We ran scalar-relativistic r2SCAN on the Ne + Mg system (two neutral atoms in free space) (lowest electronic state found, positive if the Mg end is positive) and found that its electric dipole moment at an internuclear distance of 0.8 Å is -0.04 D, its electric dipole moment at an internuclear distance of 0.9 Å is -2.17 D, its electric dipole moment at an internuclear distance of 1 Å is -2.57 D, its electric dipole moment at an internuclear distance of 1.1 Å is -2.76 D, its electric dipole moment at an internuclear distance of 1.2 Å is -2.88 D and its electric dipole moment at an internuclear distance of 1.3 Å is -2.95 D. We ran HSE06//r2SCAN+rVV10 on Cl-substituted m-HfO<sub>2</sub>(-111), initially bare, with 6.9 O per nm² removed and 2 Cl added for each (1.31 nm² cell) (remark: a rebuilt layer, which a real surface needn't reach) and found that its vacuum-level shift ΔE<sub>vac</sub> from the unmodified surface, with the slab-interior potential as reference is 2.14 eV. When V_N defect in the interface region of Al<sub>2</sub>O<sub>3</sub> on GaN(0001) (0.9 Å into the GaN from interface 2, the N face, (000-1), of GaN against Al2O3, at a site bonded to 1 Al + 3 Ga) is calculated with TASK (remark: one site in one model; the same calculation in HSE06 missed its lab check), the ε(+1/0) − E<sub>VBM</sub>, GaN is 3.03 eV. When O transfer from adsorbed cyclo[CH(O)CH<sub>2</sub>CH<sub>2</sub>CHCHCH<sub>2</sub>CH<sub>2</sub>CH] to the Ir(211) surface to form adsorbed cod (cod: 1,5-cyclooctadiene) is calculated with harmonic transition-state theory on RPBE//rev-vdW-DF2, the decadic logarithm of the forward rate coefficient in s⁻¹ at 200 °C is 3.5, the decadic logarithm of the forward rate coefficient in s⁻¹ at 300 °C is 5.3, the decadic logarithm of the forward rate coefficient in s⁻¹ at 400 °C is 6.6 and the log10(k<sub>rev</sub>/s⁻¹) at 300 °C, per site at unit coverages is -4.7. We ran transition-state theory on r2SCAN+rVV10 on the reaction O-H* + HfCp2Cl2 → O-Hf(C5H5)2Cl* + HCl (HfCp2Cl2 = dichlorobis(cyclopentadienyl)hafnium) at a full inhibitor layer of bis(dimethylamino)dimethylsilane (bound by SiMe2(NMe2)2 + H* → SiC4H12N* + C2H7N; 2.1 per nm²), less one molecule per cell, on amorphous SiO<sub>2</sub> surface bearing 4.1 OH groups per nm² (1.45 nm² cell, gas at 10 Pa) (remark: not checked against measurements; one patch of a glass that a learned potential made; the reference layer relaxed to a lower form; the slab has a lower form; with estimated vibrations) and found that its log10 of the site-normalised net rate (s⁻¹) at 150 °C, parallel reactions not considered is -6.6, its log10 of the site-normalised net rate (s⁻¹) at 250 °C, parallel reactions not considered is -5.8 and its log10 of the site-normalised net rate (s⁻¹) at 350 °C, parallel reactions not considered is -5.2. We ran r2SCAN+rVV10 on wz-GaN with a cation-site Er concentration of 8.33% (stress-free, one quasi-random Ga44Er4N48 cell) and found that its mean basal-plane Born effective charge of Ga (⊥ c) is 2.66 e, its mean c-axis Born effective charge of Ga is 2.78 e, its mean basal-plane Born effective charge of Er (⊥ c) is 2.99 e, its mean c-axis Born effective charge of Er is 3.31 e, its mean basal-plane Born effective charge of N (⊥ c) is -2.68 e and its mean c-axis Born effective charge of N is -2.82 e. When an undercoordinated Si atom (two bonds to Si, one to O, one dangling) near the boundary between the Si(001) substrate and its HfO<sub>2</sub>-on-nitrided-SiO<sub>2</sub> dielectric (0.4 Å into the Si from interface 4, the lower (001) face of Si against SiO2) is calculated with HSE06 (remark: one site in one model; shallow levels aren't counted), the energetically favored charge state with E<sub>F</sub> at the VBM of silicon is 1 e and the stable charge q with the Fermi energy at the bottom of the Si conduction band is -1 e. When the dissociation of an adsorbed C6 chain into CCCC* and C2* on the Al/Sc-terminated Al<sub>3</sub>Sc(111) surface (chain-C6: a chain of bare carbon atoms) is calculated with harmonic transition-state theory on rev-vdW-DF2 (remark: this method missed its lab check on barriers; the surface itself rearranges), the log10(k<sub>rev</sub>/s⁻¹) at 300 °C, per site at unit coverages is 1.9. When bis(cyclopentadienyl)cobalt adsorbed on a full inhibitor layer of aniline (bound by aniline → C6H6N* + ½ H2; 2.0 per nm²), less one molecule per cell, on bare Co(0001) surface (1.47 nm² cell, gas at 10 Pa) is calculated with transition-state theory on r2SCAN+rVV10 (remark: not checked against measurements; with estimated vibrations), the log₁₀ of the equilibrium fractional surface coverage of the undissociated molecule at 250 °C, reactions excluded is -3.5. When the gas-phase dissociative electron attachment e⁻ + EtCpH → C5H5 (SMILES [C]1=CC=CC1) + C2H5⁻ (parent molecule: 1-ethylcyclopentadiene) is calculated with CCSD(T)//ωB97X-D3(BJ) (remark: not checked against measurements), the reaction threshold energy from thermochemistry at 0 K is 4.75 eV. When an isolated pair of neutral Li and V atoms (lowest electronic state found, relative to the separate atoms) is calculated with scalar-relativistic ωB97M-V (remark: not checked against measurements), the interatomic potential at 0.7 Å is 69.01 eV, the interatomic potential at 0.8 Å is 43.13 eV, the interatomic potential at 0.9 Å is 26.84 eV, the interatomic potential at 1 Å is 16.87 eV, the interatomic potential at 1.1 Å is 10.94 eV and the interatomic potential at 1.2 Å is 7.461 eV. When the elementary step HCl* → Cl* + H* on the Si-terminated (011) facet of PtSi (indexed in the cell with b < a < c) is calculated with rev-vdW-DF2, the length of the breaking Cl-H bond in the transition state is 1.43 Å, the magnitude of the imaginary vibrational wavenumber at the saddle point, slab kept rigid is 162 cm⁻¹, the net adsorbate charge at the transition state from Bader analysis is -0.14 e and the zero-point energy contribution to the forward activation barrier is -0.05 eV.